Simulation summary

Task: estimate the DD-PBE0 on HSE06 geometries result for the phosphorus-vacancy pair (P_Si–Vac_C) in 4H-SiC (4H polytype, charge +2, spin 1/2, on the quasi-cubic site of C and the quasi-cubic site of Si, about C3v symmetry, nucleus: Si with 4 C at 1.88 to 1.89 Å, 4.43 Å from the atom with the most spin, mean of 3 alike).
Answer: integrated spin magnetization in the atom's Voronoi volume 0.002 electrons

Q: What does DD-PBE0 on HSE06 geometries give for a scandium interstitial defect in Si (charge 0, spin 3/2, about Td symmetry, nucleus: Si with 4 Si at 2.35 to 2.36 Å, 5.96 Å from the atom with the most spin, mean of 12 alike) (remark: the ground state is unsure; sensitive to the k-mesh)?
A: The integrated spin magnetization in the atom's Voronoi volume is 0.009 electrons.